diamond cubic Si, Cr–Au complex (Cr$_{\mathrm{i}}$–Au$_{\mathrm{Si}}$), charge -1, spin 2, about Cs symmetry, nucleus: Si with 4 Si at 2.36 Å, 6.08 Å from the atom with the most spin, mean of 2 alike
functional: hybrid DFT (HSE06)
remark: sensitive to the k-mesh; the isotropic part lacks core polarization
²⁹Si principal hyperfine coupling constant (smallest in magnitude): 4.84 MHz
middle principal silicon-29 HFC value by magnitude: 5.09 MHz
silicon-29 hyperfine interaction along the principal axis of strongest coupling: 7.09 MHz

beta-CSi, vacancy–P complex (VC–PSi), 3C polytype, charge +2, spin 1/2, about C3v symmetry, nucleus: Si with 4 C at 1.87 to 1.91 Å, 3.03 Å from the atom with the most spin, mean of 3 alike
functional: hybrid DFT (HSE06)
remark: the isotropic part lacks core polarization
²⁹Si principal hyperfine coupling constant (smallest in magnitude): -15.6 MHz
middle principal silicon-29 HFC value by magnitude: -16.0 MHz
silicon-29 hyperfine interaction along the principal axis of strongest coupling: -25.5 MHz